Calculations on a cobalt dopant on a ruthenium site (CoRu) in La$_{5}$Ru$_{2}$Au (Fmmm) (substitution level 1/8) with DFT (PBEsol) yield a substitution energy of 0.49 eV. Calculations on Tl substituting for Al in SrRhAl4Si2 (P4/mmm) (1 in 16) with r2SCAN meta-GGA yield a substitution energy of 1.70 eV. With SevenNet-0 (machine-learned potential), we obtain for Zr substituting for Sc in Sc3Ir2CoSn3 (P-62m) (1 in 9) a substitution energy of 0.26 eV. Calculations on Sb substituting for Sn (site 3 of 3) in TiSn3S4Se4 (Pm) (1 in 6) with r2SCAN+D3(BJ) yield a substitution energy of 0.89 eV. With r2SCAN meta-GGA, we obtain for a silicon dopant on an aluminum site (SiAl) (site 4 of 4) in GaAl$_{7}$As$_{8}$ (Amm2) (substitution level 1/21) (remark: doubtful) a substitution energy of 2.16 eV. With DFT (PBEsol), we obtain for an iodine dopant on a selenium site (ISe) in Cu$_{2}$HgSnS$_{3}$Se (Cm) (substitution level 1/4) (remark: doubtful: it includes the strain energy of another functional's geometry) a substitution energy of 0.42 eV. With PET-OMat-S (machine-learned potential), we obtain for an yttrium dopant on a silver site (YAg) in chalcopyrite silver indium sulfide (I$\bar{4}$2d) (substitution level 1/8) a substitution energy of -2.21 eV. Calculations on a carbon dopant on a boron site (CB) in BaScB$_{2}$O$_{6}$ (R$\bar{3}$) (substitution level 1/8) with PET-MAD-S 1.6 (machine-learned potential) yield a substitution energy of 0.36 eV. With SevenNet-l3i5 (machine-learned potential), we obtain for a scandium dopant on a titanium site (ScTi) in TiNb$_{4}$WC$_{4}$ (P$\bar{1}$) (substitution level 1/4) a substitution energy of 0.51 eV. With r2SCAN+D3(BJ), we obtain for a germanium dopant on a gallium site (GeGa) (next to 1 As and 3 Sb) in In$_{5}$Ga$_{2}$As$_{3}$Sb$_{4}$ (Cm) (substitution level 1/6) (remark: doubtful: it includes the strain energy of another functional's geometry) a substitution energy of 1.00 eV. With DFT (PBEsol), we obtain for an yttrium dopant on a ruthenium site (YRu) in RuSn$_{2}$ (I4/mcm) (substitution level 1/8) a substitution energy of -0.30 eV. Calculations on a cadmium dopant on a copper site (CdCu) in CuInSi$_{2}$O$_{6}$ (R3) (substitution level 1/4) with MACE-MPA-0 (machine-learned potential) yield a substitution energy of -0.19 eV.